Computed values

C4H6N4O2 in Cmcm by r²SCAN+rVV10 -> nearest neighbours (H–N) 1.03 Å, nearest neighbours (C–H) 1.09 Å, nearest neighbours (C–O) 1.25 Å
Ba4AsI2Cl in P2/m by r²SCAN+rVV10 -> nearest neighbours (Ba–As) 3.17 Å, nearest neighbours (Ba–Cl) 3.23 Å, nearest neighbours (Ba–I) 3.51 Å
LaPd2Al9 in I4_1/amd by r2SCAN -> nearest neighbours (Pd–Al) 2.61 Å, nearest neighbours (La–Al) 3.37 Å
Nb2PtGa3 in P6_3/mmc by r2SCAN -> nearest neighbours (Ga–Ga) 2.48 Å, nearest neighbours (Pt–Ga) 2.54 Å, nearest neighbours (Nb–Nb) 2.82 Å
SrCaAgGa in Amm2 by r2SCAN -> nearest neighbours (Ag–Ga) 2.73 Å, nearest neighbours (Ca–Ag) 3.12 Å, nearest neighbours (Sr–Ga) 3.32 Å
Rb3Ce2CrS6 in C2/m by r²SCAN+rVV10 -> nearest neighbours (Cr–S) 2.53 Å, nearest neighbours (Ce–S) 2.85 Å, nearest neighbours (Rb–S) 3.24 Å
C12H12CoN10O2 in Aea2 by r²SCAN+rVV10 -> nearest neighbours (O–H) 0.97 Å, nearest neighbours (C–H) 1.08 Å, nearest neighbours (N–N) 1.32 Å, nearest neighbours (C–N) 1.33 Å, nearest neighbours (C–C) 1.38 Å, nearest neighbours (Co–O) 2.02 Å
KAuTe2 in P4/mbm by r²SCAN+rVV10 -> nearest neighbours (Au–Te) 2.67 Å, nearest neighbours (K–Te) 3.65 Å
Y6GeAs2Te3 in C2/m by r²SCAN+rVV10 -> nearest neighbours (Y–Ge) 2.86 Å, nearest neighbours (Y–As) 2.88 Å, nearest neighbours (Y–Te) 3.12 Å
BaSrCeZrO6 in P-1 by r2SCAN -> nearest neighbours (Zr–O) 2.10 Å, nearest neighbours (Ce–O) 2.23 Å, nearest neighbours (Sr–O) 2.55 Å, nearest neighbours (Ba–O) 2.69 Å
Rh2NbAl in P4/mmm by r2SCAN -> nearest neighbours (Rh–Al) 2.57 Å, nearest neighbours (Rh–Nb) 2.79 Å
V2FePt in P4/mmm by r2SCAN -> nearest neighbours (V–Fe) 2.68 Å, nearest neighbours (V–Pt) 2.68 Å
VCrB2 in Amm2 by r2SCAN -> nearest neighbours (B–B) 1.77 Å, nearest neighbours (Cr–B) 2.18 Å, nearest neighbours (V–B) 2.19 Å
BaSrNI in R-3m by r²SCAN+rVV10 -> nearest neighbours (Sr–N) 2.68 Å, nearest neighbours (Ba–N) 2.78 Å, nearest neighbours (Sr–I) 3.44 Å, nearest neighbours (Ba–I) 3.61 Å
Hf5Mn4Co in P4/mmm by r2SCAN -> nearest neighbours (Hf–Mn) 2.70 Å, nearest neighbours (Hf–Co) 2.74 Å
C18H30N12NiO8S6 in P-1 by r²SCAN+rVV10 -> nearest neighbours (O–H) 0.97 Å, nearest neighbours (N–H) 1.01 Å, nearest neighbours (C–H) 1.08 Å, nearest neighbours (C–N) 1.29 Å, nearest neighbours (C–C) 1.38 Å, nearest neighbours (O–S) 1.46 Å
MgSe in P4_2/mnm by r²SCAN+rVV10 -> nearest neighbours (Mg–Se) 2.55 Å
Y in R-3m by r2SCAN -> nearest neighbours (Y–Y) 3.61 Å
Ca2TiTaO6 in C2/m by r²SCAN+U -> nearest neighbours (Ta–O) 1.98 Å, nearest neighbours (Ti–O) 2.00 Å, nearest neighbours (Ca–O) 2.34 Å
SrCaGe in P-62m by r2SCAN -> nearest neighbours (Ca–Ge) 3.05 Å, nearest neighbours (Sr–Ge) 3.39 Å
Ti6Pd5Cu in Immm by r2SCAN -> nearest neighbours (Ti–Pd) 2.72 Å, nearest neighbours (Ti–Cu) 2.75 Å
Cu6AgGa in P-6m2 by r2SCAN -> nearest neighbours (Cu–Cu) 2.51 Å, nearest neighbours (Cu–Ag) 2.61 Å, nearest neighbours (Cu–Ga) 2.61 Å
VF3·2H2O in P21/c by r²SCAN+U+rVV10 -> nearest neighbours (O–H) 0.98 Å, nearest neighbours (H–F) 1.63 Å, nearest neighbours (V–F) 1.90 Å
FeBO3 in P63/mmc by r²SCAN+U -> nearest neighbours (B–O) 1.37 Å, nearest neighbours (Fe–O) 2.01 Å